Simulation summary

Task: estimate the HSE06 on r2SCAN+rVV10 geometries result for a freestanding ZrO2 membrane with (001) faces and 6 cation layers, derived from the monoclinic P21/c polymorph (p(2×1) cell, clean slab) (remark: not checked against measurements).
Answer: specific surface energy (mean of both faces) 1.4 J/m^2, ΔE_tot w.r.t. the bulk P21/c phase 400.7 meV per cation and vacuum-level difference ΔE_vac between the two sides (absolute value) 0.00 eV

Q: What does rev-vdW-DF2 give for the reaction CH3CH(CH3)NCHCNC(CH3)CH3* + O* → CH3CH(CH3)NCHCNC(CH2)CH3* + OH* on Ni(111)?
A: The C–H distance in the transition state, breaking bond is 1.49 Å, the H-O bond length in the transition state (forming bond) is 1.16 Å, the abs(ν_imag) at the TS, rigid slab is 1112 cm^-1, the q_Bader(ads) at the TS is -1.35 e and the change in forward activation energy on including zero-point energy is -0.15 eV.

Q: What does ωB97M-V//r2SCAN+rVV10 give for the reaction O-H* + HfCl4 → O-HfCl3* + HCl at a full inhibitor layer of tris(dimethylamino)(methyl)silane (bound by SiMe(NMe2)3 + H* → SiC5H15N2* + C2H7N; 1.4 per nm²), less one molecule per cell, on a-SiO2 with a surface OH coverage of 4.1 per nm² (A = 1.45 nm² per cell) (remark: not checked against measurements; one patch of a glass that a learned potential made; the slab has a lower form)?
A: The energy of the transition state with respect to the separated reactants is -0.85 eV, the Ea from the adsorbed state is 0.74 eV, the ΔE‡ shift of the TS level by the inhibitor (inhibited − uninhibited, best site on each) is -0.13 eV, the E(adsorbed products) − E(separated reactants) is -1.28 eV and the overall energy change of reaction from isolated reactants to isolated products is -0.78 eV.

Q: What does r2SCAN+rVV10 give for the reaction C2H2(g) → C2H2* (addition to dangling bonds; one C atom bonds to the bare site) at a bare Si atom on 4H-SiC(0001) with all other sites capped by H (H* on an Si next to the site, 0.98 nm² cell) (remark: this method missed its lab check on barriers)?
A: The activation barrier from the adsorbed state is 0.06 eV, the ETS − E(separated reactants) is -0.09 eV, the backward reaction barrier is 1.24 eV and the maximum uphill energy along the reaction pathway, from any state to any later one is 0.06 eV.

Q: What does HSE06 give for tetragonal (P42/nmc) Hf0.5Zr0.5O2 with Pb on 3.12% of the cation sites and compensating vacancies on 1.56% of the O sites (stress-free, one quasi-random Zr16Hf15PbO63 cell) (remark: the same calculation in r2SCAN+rVV10 missed its lab check; the tetragonal cell is distorted, and is tetragonal only on average; the cell is held, and may deform if free; linear only in small fields; functionals disagree widely)?
A: The εr^S (static, mean) is 35.9, the minimum principal static dielectric constant (clamped, constant strain) is 20.3, the middle eigenvalue of the static dielectric tensor at fixed strain is 38.9 and the greatest principal value of the static relative permittivity tensor at zero strain change is 48.6.

Task: estimate the PBE0-D3(BJ)//ωB97X-D3(BJ) result for the gas-phase dissociative ionization e⁻ + MoCl2(NCMe)2 → MoCl(NCMe)2⁺ + Cl + 2 e⁻ (NCMe: acetonitrile) (remark: not checked against measurements).
Answer: thermochemical threshold at 0 K 9.60 eV

Task: estimate the scalar-relativistic r2SCAN result for a pair of neutral He and Ni atoms in vacuum (in the lowest electronic state located).
Answer: highest occupied molecular orbital (HOMO) energy at r = 1.2 Å -3.65 eV, highest occupied molecular orbital (HOMO) energy at r = 1.3 Å -3.63 eV, highest occupied molecular orbital (HOMO) energy at r = 1.4 Å -3.62 eV, highest occupied molecular orbital (HOMO) energy at r = 1.5 Å -4.55 eV, highest occupied molecular orbital (HOMO) energy at r = 1.6 Å -4.54 eV and highest occupied molecular orbital (HOMO) energy at r = 1.8 Å -4.46 eV

Q: What does rev-vdW-DF2 give for the reaction RhCp(CO)2* → RhCp(CO)* + CO* on Rh(111) precovered with 5.1 H per nm² (in-plane cell area 1.57 nm²) (remark: this method missed its lab check on clean surfaces' barriers)?
A: The activation energy from the adsorbed reactant is 0.08 eV, the ETS relative to the gas-phase reactant is -3.05 eV and the transition-state energy relative to that on the clean surface, both referenced to the gas phase is 0.08 eV.

Task: estimate the PBEsol result for In1 Li2 Rh1 (space group F-43m, no. 216) (r2SCAN lattice parameters and atomic positions).
Answer: mean Fermi velocity vF 7.95 ×10⁵ m/s

Q: What does optB88-vdW//rev-vdW-DF2 give for adsorbed SiHOC(CH3)(CHC(CH3)(O)) on Ru(10-15) (remark: the same calculation in rev-vdW-DF2 missed its lab check; a bond is so stretched that an adsorbate may be little more than its pieces; some starts fell apart, so it may be short-lived)?
A: The formation energy with CH4(g), H2O(g), SiH4(g) and H2(g) as reference species is 0.99 eV.

Q: What does HSE06-D3(BJ)//r2SCAN+rVV10 give for the reaction [C2H5O]* + MoOCl4 → Cl* + [C2H5O]MoOCl3 at a full inhibitor layer of ethanol (bound by EtOH + OH* → C2H5O* + H2O; 5.4 per nm²), less one molecule per cell, on a-Al2O3 with a surface OH coverage of 7.2 per nm² (A = 1.11 nm² per cell) (remark: not checked against measurements; an unconfirmed saddle; one patch of a glass that a learned potential made; the slab has a lower form)?
A: The energy of the transition state with respect to the separated reactants is -0.36 eV and the Ea from the adsorbed state is 0.44 eV.

Q: What does optB88-vdW//rev-vdW-DF2 give for the dissociation of COOH* into CO2* and H* on N-terminated ε-TaN(10-11) (remark: not checked against measurements)?
A: The ΔEr (each adsorbed species calculated separately) is -1.18 eV.

Task: estimate the PBE0-D3(BJ)//ωB97X-D3(BJ) result for the gas-phase ion-pair formation e⁻ + YCl3(SMe2) → YCl3⁻ + Me2S⁺ + e⁻ (remark: not checked against measurements).
Answer: thermochemical threshold at 0 K 8.20 eV

Q: What does rev-vdW-DF2 give for the Al(CH3)2Cl2* + Ir(CO)3* → Ir(CH3)(CO)3* + Al(CH3)Cl2* step on the (110) surface of IrAl with mixed Al/Ir termination (remark: further bonds break past the saddle)?
A: The Al–C distance in the transition state, breaking bond is 1.98 Å, the C-Ir bond length in the transition state (forming bond) is 2.89 Å, the abs(ν_imag) at the TS, rigid slab is 76 cm^-1, the q_Bader(ads) at the TS is -1.40 e and the change in forward activation energy on including zero-point energy is -0.05 eV.

Q: What does HSE06 on r2SCAN+rVV10 geometries give for WS2 (2H polytype, P63/mmc) containing 5.7×10²⁰ P atoms per cm³ on 1.56% of its S lattice sites (layered bulk, neutral dopants in a periodic supercell, undoped r2SCAN+rVV10 lattice parameters, without SOC) (remark: this method missed its lab check)?
A: The theoretical doping-induced change in the separation of the host-like conduction and valence band edges is -0.106 eV.

Task: estimate the PBEsol result for TiO2 (anatase, 8 f.u.) with Ti partially replaced by 1 Y and 1 Sb (stress-free, lowest-energy arrangement identified) (remark: the same calculation in r2SCAN+rVV10 missed its lab check; these methods wrongly put other TiO2 phases below rutile).
Answer: energy relative to rutile -18.7 meV per formula unit